Calculated properties

Compound & Symmetry & Functional & net magnetic moment μ [Bohr magnetons per atom] \\
\hline
LiNiGa2 & Fm-3m & r²SCAN & 0.00 \\